- fluorine incorporated in place of oxygen in the amorphous InGaZnO<sub>4</sub> network, O site originally coordinated by two Ga at 1.89 and 1.89 Å and one In at 2.20 Å: HISS (remark: a learned potential made the glass; not checked against measurements; one site in one model; one of its charges may have a lower form; includes a lasting rearrangement of the glass) transition level below conduction band (+1/-1) -0.43 eV
- a-In-Zn-O (cation ratio In:Zn = 1:1), In atom (bonded to 5 O; 3.81 Å from the defect) at an O vacancy holding two H (charge 0; as two H on metals; the missing O was bonded to 3 In and 1 Zn; nearest metals Zn at 1.9 Å, In at 2.1 Å, In at 2.2 Å, In at 2.8 Å and In at 3.0 Å): r2SCAN (remark: such values missed their lab check, which had only other elements; a learned potential made the glass) quadrupole coupling C_Q of ¹¹⁵In -194 MHz, field-gradient asymmetry η 0.89
- (101)-oriented alpha-cristobalite SiO<sub>2</sub> with 4.9 Q3 Si-OH surface sites per nm², band of the Si-O stretch of OH bonded to Hf and Si (one mode per cell) at the reacting site after the step O-HfCl3* + O → O-HfOCl2* + Cl (earlier: HfCl4 binds at O-H and loses Cl as HCl), computational cell 1.6 nm² in area: PBEsol (remark: the product may have lower forms) mean length of the stretching bonds 1.696 Å
- scission of the Ge–O linkage in Ge(GeH<sub>3</sub>)<sub>2</sub>(OH)–OGeH<sub>3</sub> (cluster representing the native oxide on Ge) by the HF<sub>2</sub>⁻ anion in water, 3 extra explicit H2O, [etchant] = 1 M, associative pathway: PBE0-D3(BJ)/SMD//B3LYP-D4 (remark: this method missed its lab check) Gibbs energy of the reactant complex relative to the separated reactants (25 °C) 18.8 kJ/mol, Gibbs energy of the first transition state relative to the separated reactants (Ge-F forms and H transfer, 25 °C) 47.5 kJ/mol, Gibbs energy of the intermediate relative to the separated reactants (adduct, 25 °C) 41.9 kJ/mol, Gibbs energy of the product complex relative to the separated reactants (25 °C) 27.3 kJ/mol
- vanadium disilicide (VSi<sub>2</sub>) (P6<sub>2</sub>22, no. 180), C bound to the V vacancy, C coordinated by 4 Si and 1 V: PBEsol on rescaled r2SCAN geometries (remark: not checked against measurements) binding energy of interstitial C to the vacancy (positive if they attract, without zero-point energy) 0.76 eV, binding energy of interstitial C to the vacancy (positive if they attract, with zero-point energy from r2SCAN) 0.76 eV
- zirconium nitride (ZrN) (Fm-3m, no. 225), vacancy-assisted Cd migration, substituting for N, as a complex with a vacant N site: PBEsol on r2SCAN geometries (remark: not checked against measurements; activation energies built on it missed their lab check) migration barrier (in all three dimensions) 3.47 eV, top of the highest hop in which the guest moves (above the lowest guest-vacancy pair) 2.43 eV
- wurtzite zinc oxide, substitutional Ag impurity at the Zn site (Ag<sub>Zn</sub>), BTE-RTA, T = 300 K, q = -1, n<sub>def</sub> = 1e20 cm⁻³, carrier-phonon scattering not included: HSE06 (partly with r2SCAN force constants) + T-matrix and Boltzmann transport (remark: the same calculation in r2SCAN missed its lab check on dopants that give free carriers; the defect's scattering is probably a little low) phonon frequency (below which 50% of the heat is carried) 2.4 THz, phonon mean free path (below which 50% of the heat is carried) 51 nm
- otherwise uncovered (001) face of silicon in its 2×1 reconstruction, band of the Si-Cl stretch of Cl bonded to Si (one mode per cell) at the reacting site before the step Cl* + H* → HCl(g) (at the two atoms of one dimer (Si-Cl and Si-H)), computational cell 2.4 nm² in area: rev-vdW-DF2 mean length of the stretching bonds 2.098 Å
- In-Ga-Zn oxide (amorphous, 1:2:1 metal atomic ratio), O atom (bonded to 2 Ga and 1 Zn; 3.33 Å from the defect) at interstitial H (charge -1; as H on metal; nearest metals In at 1.7 Å, Ga at 1.8 Å, Ga at 2.5 Å, Zn at 3.1 Å and Ga at 3.4 Å): r2SCAN (remark: not checked against measurements; a learned potential made the glass; usually not the lowest form at this charge; includes a lasting rearrangement of the glass; without the cell's charged background, about 0.2 eV higher per unit of positive charge; with the core hole its sign may differ) initial-state O 1s binding-energy shift (relative to its element's mean in the defect-free film) 0.27 eV, initial-state O 1s binding-energy shift (relative to the same atom without the defect) 0.13 eV
- H interstitial in amorphous Ga-Sn-Zn-O (Ga:Sn:Zn = 1:2:4): HSE06 (remark: a learned potential made the glass; not checked against measurements) standard deviation over sites of the lowest single-hop barrier (charge +1, the proton moves to another O) 0.29 eV, standard deviation over sites of the lowest single-hop barrier (charge -1, H moves among the metals) 0.40 eV
- gas-phase insertion reaction of SiCl<sub>2</sub> with VCl<sub>4</sub> giving V(SiCl<sub>3</sub>)Cl<sub>3</sub>: r2SCAN-D4 on a saddle from the learned potential OrbMol-v2 (remark: not checked against measurements; DFT didn't confirm this saddle) transition-state electronic energy relative to the separated reactants (doublet path) -21.2 kJ/mol
- CO on the (211) surface of rhodium precovered with 5.6 carbon atoms per nm², slab area 1.07 × 10⁻¹⁴ cm² per cell: r2SCAN+rVV10//rev-vdW-DF2 (remark: the same calculation in rev-vdW-DF2 missed its lab check on clean surfaces; the surface itself rearranges; the layer has a lower arrangement that the search missed; the slab's lower magnetic state isn't used) adsorption energy (negative if bound) -2.36 eV, change in adsorption energy from the clean surface (positive if weaker) 0.01 eV